First-principles data

Within ωB97M(2)//PBE0-D3(BJ), the gas-phase reaction Y(EtCp)3 + HF → Y(EtCp)2F + EtCpH (remark: not checked against measurements; the reactants first form a complex; the barrier from the reactants' complex may be much higher) is found to have a one-step activation enthalpy at 298 K relative to the separated reactants of -22.8 kJ mol⁻¹.
Within PBE0-D3(BJ), the gas-phase reaction ZnEt2 + H2S → ZnEt(SH) + C2H6 (remark: not checked against measurements; the barrier from the reactants' complex may be much higher) is found to have a one-step activation enthalpy at 298 K relative to the separated reactants of 51.5 kJ mol⁻¹ and a single-step activation entropy from isolated reactants at T = 298 K, p = 1 bar of -147 J/(mol K).
Within ωB97M-V//ωB97X-D3(BJ), the gas-phase reaction CoCp(CO)2 + C6H5OH → Co(OC6H5)(CO)2 + CpH (second reactant: a molecular model of a phenolic hydroxyl; surface modeled: an oxidised carbon mask, or a resist) (remark: not checked against measurements; the saddle lies below the separated products) is found to have a H(TS) − H(separated reactants) at 298 K on the triplet (S = 1) surface of 83.5 kJ mol⁻¹.
the gas-phase reaction Si(nPr)(OMe)3 → SiH(OMe)3 + propene was studied in r²SCAN-D4//PBE0-D3(BJ) (remark: not checked against measurements), where its single-step barrier height in enthalpy at 298 K equals 301.7 kJ mol⁻¹.
Within ωB97M-V//ωB97X-D3(BJ), the gas-phase ligand exchange SiH3N(CH3)2 + SiH2Cl2 → SiH3Cl + SiH2ClN(CH3)2 (remark: not checked against measurements) is found to have an enthalpic barrier at 298 K from infinitely separated reactants along the singlet reaction path of 33.8 kJ mol⁻¹.
Within ωB97M-V//ωB97X-D3(BJ), the gas-phase reaction CoCp2 + Si(OH)4 → Co(OSi(OH)3)Cp + CpH (second reactant: a molecular model of a silanol, in a model with no Si-H; surface modeled: silica) (remark: not checked against measurements; the saddle lies below the separated products) is found to have an activation enthalpy ΔH‡ at 298 K (quartet pathway, relative to isolated reactants) of 50.3 kJ mol⁻¹.
the ligand-exchange pathway from IrF6 + Al(CH3)2Cl to IrClF5 + Al(CH3)2F in the gas phase was studied in r²SCAN-D4//ωB97X-D3(BJ) (remark: not checked against measurements; strong spin-orbit coupling is left out), where its activation enthalpy ΔH‡ at 298 K (quartet pathway, relative to isolated reactants) equals -40.0 kJ mol⁻¹.
Within PBE0-D3(BJ)//ωB97X-D3(BJ), the gas-phase formation of SiH2ClOCH3 and HCl from SiH2Cl2 and CH3OH by protonolysis (remark: the same calculation in ωB97M-V missed its lab check on activation energies; part of the path wasn't followed, so the barrier may be higher) is found to have an enthalpic barrier at 298 K from infinitely separated reactants along the singlet reaction path of 31.4 kJ mol⁻¹.
Within PBE0-D3(BJ)//ωB97X-D3(BJ), the ligand-exchange pathway from GaF3 + Si2H6 to GaHF2 + SiH3SiH2F in the gas phase (remark: not checked against measurements) is found to have an enthalpic barrier at 298 K from infinitely separated reactants along the singlet reaction path of 1.6 kJ mol⁻¹.
the gas-phase reaction AlI3 + HF → AlFI2 + HI was studied in CCSD(T)//PBE0-D3(BJ) (remark: not checked against measurements; the reactants first form a complex; the barrier from the reactants' complex may be much higher), where its one-step activation enthalpy at 298 K relative to the separated reactants equals -23.9 kJ mol⁻¹.
Within ωB97M-V//ωB97X-D3(BJ), the formation of Zn(SiF2CH3)(CH3) from Zn(CH3)2 and SiF2 via gas-phase insertion (remark: this method missed its lab check on activation energies) is found to have an enthalpic barrier at 298 K from infinitely separated reactants along the singlet reaction path of 7.4 kJ mol⁻¹.
the gas-phase protolysis Rh(acac)(cod) + HI → Rh(cod)I + Hacac (Hacac: acetylacetone (enol), acac: acetylacetonate, cod: 1,5-cyclooctadiene) was studied in PW6B95-D3(BJ)//ωB97X-D3(BJ) (remark: the same calculation in ωB97M-V missed its lab check on activation energies; the saddle lies below the separated products), where its enthalpic barrier at 298 K from infinitely separated reactants along the singlet reaction path equals 7.0 kJ mol⁻¹.
Within ωB97M-V//ωB97X-D3(BJ), the gas-phase oxidative addition Rh(C2H4)2(acac) + H2 → RhH2(C2H4)2(acac) (acac: acetylacetonate) (remark: this method missed its lab check on activation energies) is found to have an enthalpic barrier at 298 K from infinitely separated reactants along the singlet reaction path of 71.0 kJ mol⁻¹.
the gas-phase reaction AlMe2(OMe) → AlHMe2 + HCHO was studied in CCSD(T)//PBE0-D3(BJ) (remark: not checked against measurements; the saddle lies below the separated products), where its single-step barrier height in enthalpy at 298 K equals 191.3 kJ mol⁻¹.
the gas-phase reaction BiH2(NMe2) → BiH3 + MeN=CH2 was studied in r²SCAN-D4//PBE0-D3(BJ) (remark: not checked against measurements), where its single-step barrier height in enthalpy at 298 K equals 246.7 kJ mol⁻¹.
the gas-phase reaction InH2(NiPr2) → InH2(NHiPr) + propene was studied in r²SCAN-D4//PBE0-D3(BJ) (remark: not checked against measurements), where its single-step barrier height in enthalpy at 298 K equals 246.7 kJ mol⁻¹.
the gas-phase ligand exchange Si(CH3)3(N(CH3)2) + Zn(C2H5)2 → Si(CH2CH3)(CH3)3 + Zn(N(CH3)2)(C2H5) was studied in PBE0-D3(BJ)//ωB97X-D3(BJ) (remark: not checked against measurements), where its enthalpic barrier at 298 K from infinitely separated reactants along the singlet reaction path equals 121.0 kJ mol⁻¹.
the gas-phase reaction CH3CH2SH + cyclo[OSiH2OSiH2OSiH2OSiH2] → CH3CH2SSiH2OSiH2OSiH2OSiH2OH (second reactant: a molecular model of a siloxane ring of four Si; surface modeled: silica) was studied in ωB97M-V//ωB97X-D3(BJ) (remark: not checked against measurements), where its enthalpic barrier at 298 K from infinitely separated reactants along the singlet reaction path equals 127.5 kJ mol⁻¹.
the gas-phase reaction Si(CH3)2(N(CH3)2)2 + cyclo[OSiH2OSiH2OSiH2] → Si(CH3)2(N(CH3)2)(OSiH2OSiH2OSiH2N(CH3)2) (second reactant: a molecular model of a siloxane ring of three Si; surface modeled: silica) was studied in PW6B95-D3(BJ)//ωB97X-D3(BJ) (remark: not checked against measurements), where its enthalpic barrier at 298 K from infinitely separated reactants along the singlet reaction path equals 44.1 kJ mol⁻¹.
Within ωB97M-V//ωB97X-D3(BJ), the gas-phase protolysis Cu(acac)2 + HCOOH → Cu(HCOO)(acac) + Hacac (Hacac: acetylacetone (enol), acac: acetylacetonate) (remark: this method missed its lab check on activation energies; the saddle lies below the separated products) is found to have an enthalpy of activation at 298 K (doublet pathway, from separated reactants) of -4.6 kJ mol⁻¹.
the gas-phase reaction Al(C2H5)2(hfac) → AlH(C2H5)(hfac) + C2H4 (hfac: hexafluoroacetylacetonate) was studied in optB88-vdW//PBE0-D3(BJ) (remark: the same calculation in ωB97M-V missed its lab check on main-group barriers), where its activation enthalpy of an individual reaction step at 298 K equals 191.5 kJ mol⁻¹.
Within ωB97M(2)//PBE0-D3(BJ), the gas-phase reaction Rh(EtCp)(chd) → Rh(cyclo[CH2CHCHCHCHCH]) + cyclo[C(CH2CH3)CHCH2CHCH] (chd: 1,3-cyclohexadiene) (remark: the same calculation in ωB97M-V missed its lab check on main-group barriers; the saddle lies below the separated products; a bond opens before this saddle, over an unknown barrier) is found to have an activation enthalpy of an individual reaction step at 298 K of 309.1 kJ mol⁻¹.
Within PW6B95-D3(BJ)//ωB97X-D3(BJ), the gas-phase addition OsO4 + NH3 → OsO3(NH2)(OH) (remark: not checked against measurements) is found to have an enthalpic barrier at 298 K from infinitely separated reactants along the singlet reaction path of 123.2 kJ mol⁻¹.
the gas-phase reaction CoCp(CO)2 + SiH(NH2)3 → CoH(CO)2 + Si(NH2)3(cyclo[CHCHCHCHCH]) (second reactant: a molecular model of a hydride on nitride; surface modeled: silicon nitride) was studied in PBE0-D3(BJ)//ωB97X-D3(BJ) (remark: not checked against measurements; the saddle lies below the separated products; another of the model's groups binds in the highest saddle, which may lie too low; part of the path wasn't followed, so the barrier may be higher), where its enthalpic barrier at 298 K from infinitely separated reactants along the singlet reaction path equals 160.1 kJ mol⁻¹.